DFT results

r2SCAN run on FeRu (space group Pm-3m) finished: near-Fermi-level density of states (DOS, window half-width ≈ 0.4 eV) = 0.930 states/eV per atom, largest local spin magnetic moment μ_spin = 2.920 μB
PW91 run on MoSTe (space group F4̄3m, no. 216) finished: near-Fermi-level density of states (DOS, window half-width ≈ 0.4 eV) = 0.699 states/eV per atom
LDA run on TaWSe4 (space group P-3m1), -1.6% uniaxial strain along [1-100] finished: near-Fermi-level density of states (DOS, window half-width ≈ 0.4 eV) = 0.343 states/eV per atom
PBEsol run on La₇Ni₃ (space group P6₃mc, no. 186), +1.5% shear strain between [11-20] and [0001] finished: near-Fermi-level density of states (DOS, window half-width ≈ 0.4 eV) = 1.091 states/eV per atom, strain energy per atom = 0.269 meV atom⁻¹, shear stress = 0.215 GPa
PBE run on Ru2Rh3CoAl6 (space group Pmmm), -1% uniaxial strain along [001] finished: near-Fermi-level density of states (DOS, window half-width ≈ 0.4 eV) = 0.331 states/eV per atom, strain energy per atom = 1.202 meV atom⁻¹, uniaxial stress (tension positive) = -2.909 GPa
PBE run on cobalt disilicide (CoSi₂) (space group Cmce, no. 64), on the lattice of CoGe2 finished: near-Fermi-level density of states (DOS, window half-width ≈ 0.4 eV) = 0.431 states/eV per atom
RPBE run on C₃HfNb₄ (space group P6₃/mmc, no. 194), +3% biaxial strain in the (0001) plane, other dimensions held finished: near-Fermi-level density of states (DOS, window half-width ≈ 0.4 eV) = 0.621 states/eV per atom
vdW-DF run on Al₃As₈B₅ (space group Cm, no. 8), +2% biaxial strain in the (010) plane, other dimensions held finished: near-Fermi-level density of states (DOS, window half-width ≈ 0.4 eV) = 0.093 states/eV per atom
PBE run on CoIrRu₂Si₈ (space group R3m, no. 160) finished: near-Fermi-level density of states (DOS, window half-width ≈ 0.4 eV) = 0.417 states/eV per atom
PBEsol run on YSc2As3 (space group P4/mmm) finished: near-Fermi-level density of states (DOS, window half-width ≈ 0.4 eV) = 0.140 states/eV per atom
r2SCAN run on MoSi₈Ti₄W₃ (space group Pm, no. 6), +1.6% biaxial strain in the (010) plane finished: near-Fermi-level density of states (DOS, window half-width ≈ 0.4 eV) = 0.607 states/eV per atom, strain energy per atom = 6.086 meV atom⁻¹, avg. in-plane stress (+ = tension) = 3.895 GPa
PW91 run on ordered Zr₀.₅Ti₄.₅Ge₃ (space group Amm2, no. 38) finished: near-Fermi-level density of states (DOS, window half-width ≈ 0.4 eV) = 0.717 states/eV per atom
PBEsol run on TiRuNi2Si8 (space group Cmmm) finished: near-Fermi-level density of states (DOS, window half-width ≈ 0.4 eV) = 0.322 states/eV per atom
optB88-vdW run on Ca3LaPb8 (space group P-4m2) finished: near-Fermi-level density of states (DOS, window half-width ≈ 0.4 eV) = 0.655 states/eV per atom
PW91 run on ordered Nb₀.₂₅Ta₀.₇₅O₂ (space group Immm, no. 71) finished: near-Fermi-level density of states (DOS, window half-width ≈ 0.4 eV) = 0.421 states/eV per atom
PBE run on BaFe2Al9 (space group P6/mmm), -1.5% biaxial strain in the (0001) plane (remark: doubtful) finished: near-Fermi-level density of states (DOS, window half-width ≈ 0.4 eV) = 0.533 states/eV per atom
RPBE run on C₅Ti₈ (space group R3̄m, no. 166), -0.75% uniaxial strain along [0001] finished: near-Fermi-level density of states (DOS, window half-width ≈ 0.4 eV) = 0.501 states/eV per atom
r2SCAN run on HNi₂ (space group R3̄m, no. 166), no spin (remark: doubtful) finished: near-Fermi-level density of states (DOS, window half-width ≈ 0.4 eV) = 1.038 states/eV per atom
r2SCAN run on delta-TaN (space group Fm-3m) finished: near-Fermi-level density of states (DOS, window half-width ≈ 0.4 eV) = 0.410 states/eV per atom
rVV10 run on NbS₃Se₂Ta₂Te₃W (space group P3m1, no. 156), -3% biaxial strain in the (0001) plane finished: near-Fermi-level density of states (DOS, window half-width ≈ 0.4 eV) = 0.695 states/eV per atom, avg. in-plane stress (+ = tension) = -5.209 GPa
WC run on GeMo₂Si₇W₂ (space group P4mm, no. 99), -2.4% biaxial strain in the (001) plane finished: near-Fermi-level density of states (DOS, window half-width ≈ 0.4 eV) = 0.145 states/eV per atom
PW91 run on CHfNZr (space group Cm, no. 8) finished: near-Fermi-level density of states (DOS, window half-width ≈ 0.4 eV) = 0.242 states/eV per atom
PBEsol run on Co₂NiSi₂V (space group P2₁/m, no. 11), -1% uniaxial strain along [001] finished: near-Fermi-level density of states (DOS, window half-width ≈ 0.4 eV) = 0.872 states/eV per atom, strain energy per atom = 0.877 meV atom⁻¹, uniaxial stress (tension positive) = -2.389 GPa
LDA run on CoNi₄Si₁₀ (space group I4/m, no. 87), +4.5% shear strain between [001] and [100] finished: near-Fermi-level density of states (DOS, window half-width ≈ 0.4 eV) = 0.242 states/eV per atom, strain energy per atom = 9.111 meV atom⁻¹, shear stress = 4.899 GPa